Simulation summary

According to HSE06, RbCuWO4 in I-4 (+3% biaxial strain in the (001) plane) has a unit-cell edge length a of 6.093 Å, a length of lattice vector c of 7.679 Å, a density of 4.624 g/cm3, a nearest-neighbor distance averaged over all atoms of 2.018 Å, a shortest Rb–X distance (X in the first shell) of 3.138 Å and a d$_{max}$ from Rb to its first coordination shell of 3.163 Å.
At the PET-OMat-S (machine-learned potential) level, Hf$_3$B$_2$N in P$\bar{3}$m1, trigonal (uniaxial strain ∥ [0001]: -2.4%) shows a mean atomic volume of 13.1 Å³ per atom.
At the r2SCAN level, LaAuSnS3 in Cmcm shows an E$_{form}$ of -1.18 eV per atom.
According to LDA+U+SOC, UO$_2$Br in Cmcm, orthorhombic (uniaxial strain ∥ [100]: +2.4%) has a net spin moment of 0.07 μ_B/atom.
According to PBEsol, Pt$_3$Cu$_4$ in R3m, rhombohedral ((0001)-plane biaxial strain: -1%) has a mean atomic volume of 13.0 Å³ per atom.
At the r2SCAN+rVV10 level, TiNiAl$_6$ in C2/m, monoclinic shows a density of electronic states g(E) within roughly 0.2 eV on either side of the Fermi level of 0.373 states/eV per atom.
At the HSE06 level, PbVF$_6$ in R$\bar{3}$, rhombohedral (at the lattice parameters of PbMoF$_6$) shows a largest local magnetic moment (spin contribution) of 0.964 μ_B.
According to r2SCAN, TiIrCo4 in F-43m (+2.4% uniaxial strain along [001]) (remark: doubtful) has a density of electronic states g(E) within roughly 0.2 eV on either side of the Fermi level of 0.745 states/eV per atom, an electron spin polarization in an energy window around E$_F$ of -29.93 % and a largest local magnetic moment (spin contribution) of 1.922 μ_B.
According to r2SCAN, Ba$_2$TiSnO$_6$ in P4/mmm, tetragonal (applied [001]–[110] shear of +5.4%) has a calculated E$_g$^dir of 3.221 eV.
At the SCAN level, CoTiCl$_6$ in R$\bar{3}$, rhombohedral shows a largest local magnetic moment (spin contribution) of 2.561 μ_B.
At the PET-OMat-S (machine-learned potential) level, Al2ZnN in Cmcm (remark: without LO-TO splitting) shows a maximum zone-center phonon frequency (no LO-TO splitting) of 503 cm-1.
At the r2SCAN level, Hf$_4$ZrTi$_3$O$_4$ in Cm, monoclinic ((010)-plane biaxial strain: -1.6%) (remark: doubtful) shows an energy relative to the unstrained structure of 9.489 meV atom⁻¹.
According to MACE-MPA-0 (machine-learned potential), Ta$_4$Pd$_3$Pt in Fmm2, orthorhombic has an E$_{form}$ of -0.35 eV per atom.
At the v2-sregTM level, TiW$_2$TaCo$_8$ in P3m1, trigonal shows a density of electronic states g(E) within roughly 0.4 eV on either side of the Fermi level of 1.429 states/eV per atom, an electron spin polarization in an energy window around E$_F$ of -16.26 % and a largest local magnetic moment (spin contribution) of 1.379 μ_B.
According to SCAN, CaO$_2$ in Fm$\bar{3}$m, cubic (remark: doubtful: a missing or small moment may come from starting with too little spin, or none) has a density of electronic states g(E) within roughly 0.2 eV on either side of the Fermi level of 2.001 states/eV per atom and a mean Fermi velocity ⟨v$_F$⟩ of 2.137 10⁵ m/s.
According to HSE06, IrRhZnAl in P4$_2$/mmc, tetragonal (remark: doubtful: it includes the strain energy of another functional's geometry) has an energy relative to the F$\bar{4}$3m ordering of 15.50 meV atom⁻¹.
At the r2SCAN level, IrAl3 in P63/mmc shows a density of electronic states g(E) within roughly 0.2 eV on either side of the Fermi level of 0.207 states/eV per atom.
According to r2SCAN, LaNi$_4$Pb in Cmmm, orthorhombic has a density of electronic states g(E) within roughly 0.2 eV on either side of the Fermi level of 0.796 states/eV per atom.
At the r2SCAN level, In$_2$AlGa$_5$P$_6$As$_2$ in Pm, monoclinic (at the lattice parameters of In$_2$AlGa$_5$P$_6$Sb$_2$) shows a nearest-neighbor distance averaged over all atoms of 2.449 Å and an average nearest-neighbor distance at the 4-coordinate As site of 2.499 Å.
At the GAM level, BaAuO$_2$ in Cmmm, orthorhombic shows a density of electronic states g(E) within roughly 0.2 eV on either side of the Fermi level of 0.599 states/eV per atom, a G$_{Hill}$ of 23.92 GPa, a Young's modulus E in the Hill approximation of 64.15 GPa, a ν$_H$ of 0.341, a speed of sound (longitudinal, polycrystalline) of 3.523 km/s and a speed of sound (shear waves, polycrystal) of 1.731 km/s.
According to HSE06, CrAu$_3$ in Pm$\bar{3}$m, cubic (up-up-down magnetic order) has a calculated electronic band gap of 0.00 eV.
According to r2SCAN, Y$_3$ScO$_6$ in R$\bar{3}$, rhombohedral ((10$\bar{1}$0)-plane biaxial strain: +1.5%) (remark: doubtful) has a hole effective mass m$_h$* harmonically averaged over directions of 1.635 m₀.
According to WC, Ti4N2O5 in I4cm has a CBM effective mass of 1.04 m₀.
At the r2SCAN level, MoWSi$_4$ in P4/nmm, tetragonal ((001)-plane biaxial strain: +2%) shows a relative change in the (001) interplanar spacing of -0.617 %.